First-principles data

Task: estimate the GGA-PBEsol result for a neutral Cu vacancy in a sheet of CuTe (32-atom cell).
Answer: work function φ 4.66 eV

Task: estimate the r2SCAN+rVV10 result for Sb₂Te₃ (Pnma) (remark: doubtful).
Answer: calculated VBM–CBM gap 0.44 eV
Measurements on Sb2Te3 (rhombohedral, R-3m) find a band gap of 0.3 eV.

Task: estimate the GGA-PBE result for the (110) Pb₅Se₃Te₂ surface (C2/m) (8.3 Å thick).
Answer: calculated lowest direct band-gap energy E_dir 0.939 eV

Q: What does PET-OMAD-S (machine-learned potential) give for InAl₃N₄ (P3m1)?
A: The formation energy from the elements is -1.04 eV atom⁻¹.